Computed values

* hexagonal Ta$_{6}$CN$_{5}$ (P$\bar{6}$m2, hexagonal): HSE06 formation energy -1.13 eV atom⁻¹
* hexagonal LaRhP (P$\bar{6}$m2, hexagonal): PET-OMAD-S (machine-learned potential) formation energy -1.25 eV atom⁻¹
* InAl2GaAsP3 (Pm): LDA (remark: doubtful: it includes the strain energy of another functional's geometry) formation energy -0.40 eV atom⁻¹
* monoclinic CsKLi$_{2}$Sn$_{2}$S$_{4}$ (Cm, monoclinic): r²SCAN+D3(BJ)-ATM (remark: doubtful: it includes the strain energy of another functional's geometry) formation energy -1.15 eV atom⁻¹